Calculations on triclinic Mg₂Zn₅Al₂O₁₄H₁₄Br₄Cl₂F₄ (space group P1̄, triclinic) (gap: HSE06, wavelength: 589, thickness: 500) with r²SCAN with spin-orbit coupling, by independent particles and with the shift to HSE06's gap yield a spread of the absorption onset energy E_onset between polarisations (with SOC) of 3.69 eV, an absorption coefficient α at λ = 589 nm (SOC included) of 0 per μm, an upper limit of solar power conversion efficiency (PCE) for a 500 nm film with SOC included of 3.2 %, an IPA optical dielectric constant including spin-orbit interaction of 3.29 and an Abbe number with SOC of 7.7.